compound; symmetry; functional; remark; ΔE_mix vs. Cm Li2CdSiSe3Te and Cm Li2CdSiS3Te [meV/atom]
Li2CdSiSeS2Te; P1; DFT-LDA; doubtful: it includes the strain energy of another functional's geometry; -3.933